## a-GaZnO (Ga:Zn = 1:2), Zn atom (bonded to 4 O; 2.57 Å from the defect) at interstitial H (charge -1; as a hydroxyl; nearest metals Zn at 2.5 Å, Zn at 2.6 Å, Ga at 2.7 Å, Zn at 2.7 Å and Ga at 2.7 Å)
r²SCAN results
remark: not checked against measurements; a learned potential made the glass; metals trap two of the electrons, and in HSE06 such forms are almost never as stable as charge +1; includes a lasting rearrangement of the glass; without the cell's charged background, about 0.2 eV higher per unit of positive charge; with the core hole its sign may differ
initial-state Zn 1s core-level shift (CLS) from the mean Zn binding energy in the defect-free film: 0.30 eV
initial-state Zn 1s core-level binding energy shift relative to the same atom in the defect-free structure: 0.26 eV

## a-GaZnO (Ga:Zn = 1:5), Zn atom (bonded to 5 O; to 4 O without the defect; 2.65 Å from the defect) at interstitial H (charge -1; as a hydroxyl; nearest metals Ga at 2.3 Å, Zn at 2.6 Å, Zn at 2.7 Å, Ga at 2.7 Å and Ga at 3.4 Å)
r²SCAN results
remark: not checked against measurements; a learned potential made the glass; metals trap two of the electrons, and in HSE06 such forms are almost never as stable as charge +1; without the cell's charged background, about 0.2 eV higher per unit of positive charge; with the core hole its sign may differ
initial-state Zn 1s core-level shift (CLS) from the mean Zn binding energy in the defect-free film: -0.30 eV
initial-state Zn 1s core-level binding energy shift relative to the same atom in the defect-free structure: -0.13 eV